compound, space group, system, theory, remark, result
cubic W, #229, "randomly distributed substitutional Pd on W sites, c = 12.0/100 per lattice site", r²SCAN on PBEsol geometries, -, rough share of the projected density of states at the Fermi level (on W) 85 %; rough share of the projected density of states at the Fermi level (on Pd) 15 %
a-In–Ga–Zn–O with cation ratio In:Ga:Zn = 5:1:3, -, "In atom (bonded to 5 O and 1 H; to 5 O without the defect; 2.34 Å from the defect) at an O vacancy with one H 2.4 Å away (charge -1; as H on metal; the missing O was bonded to 2 In, 1 Ga and 1 Zn; the metals nearest to the vacant site are In at 1.5 Å, In at 1.8 Å, Zn at 2.6 Å, Ga at 2.9 Å and Zn at 3.7 Å)", HSE06 on r²SCAN geometries, "such values missed their lab check, which had only other elements; a learned potential made the glass; it may ionize in a larger cell; metals trap two of the electrons, and in HSE06 such forms are almost never as stable as charge +1; the sign means little, as η is near 1", quadrupole coupling C_Q of ¹¹⁵In 136 MHz
"transfer of one oxygen atom from HCHO* to the surface, leaving CH2*, on Rh(111) initially covered with 1.9 Cp rings/nm²", -, periodic surface cell of 1.57 square nanometres, RPBE//rev-vdW-DF2, not checked against measurements, reaction energy (each species adsorbed separately) -0.14 eV
wurtzite ZnO, P63mc, "Ag on Zn's site next to a vacancy of Zn, in its lowest form at each charge", HSE06, not checked against measurements, "change in formation energy at a hydrostatic volume change of -1.5% (charge -2, Fermi level at the valence band top) 78 meV; change in formation energy at a hydrostatic volume change of +1.5% (charge -2, Fermi level at the valence band top) -100 meV; change in formation energy at -2% biaxial strain in the (001) plane (charge -2, Fermi level at the valence band top) 80 meV; change in formation energy at +2% biaxial strain in the (001) plane (charge -2, Fermi level at the valence band top) -209 meV; change in formation energy at -1% strain under uniaxial stress along [100] in the most favourable orientation (charge -2, Fermi level at the valence band top) -19 meV; change in formation energy at +1% strain under uniaxial stress along [100] in the most favourable orientation (charge -2, Fermi level at the valence band top) -62 meV"
ordered inverse spinel SnZn2O4, #91, "Ni_Zn, 4a site, CN = 6 (O), d_avg = 2.13 Å", DD-RSH-CAM, this method missed its lab check on levels, emission width at 300 K (electron capture at charge +1) 0.67 eV
elementary step SiCl2I* + * → SiCl2* + I* on Mo5Si3(110) with Si termination, -, -, r²SCAN+rVV10//rev-vdW-DF2, not checked against measurements, reaction energy (each species adsorbed separately) -1.39 eV
"hydroxylated monoclinic HfO2(001), with 7.6 bridging OH per nm²", -, "Hf atom (in C3H8HfN; bonded to N, and to 4 O of the surface) of the adsorbed product of the step O-H* + (O)2Hf(NEtMe)2* → (O)3Hf(NEtMe)* + HNEtMe (earlier: Hf(NEtMe)4 binds at O-H and loses NEtMe as HNEtMe, then the grafted group loses NEtMe as HNEtMe to another O-H), coverage 0.95 per nm²", r²SCAN ΔSCF on r²SCAN+rVV10 geometries, "its lab check passed, but had no case like this; the product may have lower forms; less sure for a transition metal in a compound", core-level Hf 4f7/2 binding-energy shift (relative to the substrate's own line) -0.41 eV; initial-state part of the Hf 4f7/2 shift (relative to the substrate's own line) -0.62 eV; final-state (screening) part of the Hf 4f7/2 shift (relative to the substrate's own line) 0.21 eV
SiH4* on NbSi2(10-12) (Si-terminated) with 5.2 I per nm² pre-adsorbed, -, periodic surface cell of 1.53 square nanometres, rev-vdW-DF2, "a rough estimate, and no saddle", "energy to press the molecule through the layer, relative to the gas 0.24 eV"